Simulation summary

bare Si(001) slab with the (2×1) reconstruction, band of the antisymmetric deformation of SiH3 bonded to Si (2 modes per cell) at the reacting site after the step SiH4(g) → SiH3* + H* (at the two atoms of one dimer (bare Si and bare Si)), A_cell = 2.4 nm² by DFT-PBEsol (remark: the product may have lower forms) => mean harmonic wavenumber weighted by IR intensity 889 cm⁻¹
β-Ga2O3 (C2/m), Be on Ga's site next to interstitial H, charge 0, at a 4-fold site of Ga, Cs symmetry, local vibrational mode: the 2nd highest of 3, a bend or wag of H across its bond to O by HSE06 at r²SCAN's lattice => harm. freq. 945 cm⁻¹